DFT results

TaCu2 (11-20) [P6/mmm] (d_slab = 8.4 Å) was studied in r2SCAN, where its work function equals 4.98 eV.